Calculated properties

PET-MAD-S 1.6 (machine-learned potential) gives the lithium scandium tantalum sulfide Li₂ScTaS₄ [P2/m] (+1.5% uniaxial strain parallel to [010]) an elastic strain energy of 1.442 meV atom⁻¹ and a longitudinal stress in uniaxial tension (+) or compression (−) of 1.867 GPa.
r2SCAN+rVV10 predicts that SnGe₂SiO₈ [C2/m] (+1% uniaxial strain parallel to [001]) has an electron band mass of 0.28 m0.
PBEsol predicts that HfZr3O8 [P1] has a formation energy per atom of -3.6 eV/atom.
PBE+U predicts that the lithium cobalt oxide LiCo₅O₈ [Pmna] has a formation energy per atom of -1.4 eV/atom.